crystal & case & method & result \\
\hline
O$_{2}$/graphene (one molecule, free-standing sheet, one C6 ring missing, 6 rim C replaced by O) & in its physisorption well on the way out & r2SCAN+rVV10 & distance between the center of mass and the sheet midplane 1.96 Å; lateral COM distance from the defect centre 0.45 Å; acute angle between the molecule's axis and the sheet's normal 55 degrees; sum of the net atomic Bader charges in the molecule -0.01 e; shortest distance from the molecule's O to the sheet's O 3.09 Å; O-O bond length in the molecule 1.224 Å \\
one CH4 molecule on free-standing monolayer h-BN with a six-atom hole (one ring) whose 6 rim atoms each carry one H & at the transition state for passing through & r2SCAN+rVV10 & distance between the center of mass and the sheet midplane 0.42 Å; lateral COM distance from the defect centre 0.02 Å; sum of the net atomic Bader charges in the molecule 0.02 e; shortest distance from the molecule's H to the sheet's H 1.64 Å; closest C(molecule)···H(sheet) contact 2.14 Å; closest H(molecule)···B(sheet) contact 2.28 Å \\